Compound, Space group, Functional, Spectral extent of optical hyperbolicity [eV], Average interband dielectric loss factor ε″ over the 800–2500 nm band
Ca4In3Sn, P4/mmm, DFT (r2SCAN), 0.00, 22
Y4Ir4Ga, C2/m, DFT (r2SCAN), 0.00, 36
ZrTa2Nb6, C2/m, DFT (r2SCAN), 0.00, 44
Ca2Pd3InGe4, P-4m2, DFT (r2SCAN), 0.00, 31
Mg4Ag2Ga3, C2/m, DFT (r2SCAN), 0.00, 65
Sc4MgRh2Pd, R-3m, DFT (r2SCAN), 0.00, 38
TiW2, Fmmm, DFT (r2SCAN), 0.00, 34
CaIrGaSn, C2/m, DFT (r2SCAN), 0.00, 25
LaCuZn11, C2/m, DFT (r2SCAN), 0.00, 48
Ni2CuZn5, I4/mmm, DFT (r2SCAN), 0.00, 12
Ni3Bi2S2, C2/m, DFT (r2SCAN), 0.00, 30
Ti5Nb2Mo4, P-1, DFT (r2SCAN), 0.00, 60
Mg2Ir3PtGe4, P-4m2, DFT (r2SCAN), 0.00, 38
Pt5ZnGe, P4/mmm, DFT (r2SCAN), 0.00, 38
MgZrZn3, Cmcm, DFT (r2SCAN), 0.00, 43
Zn2Al5, C2/c, DFT (r2SCAN), 0.00, 56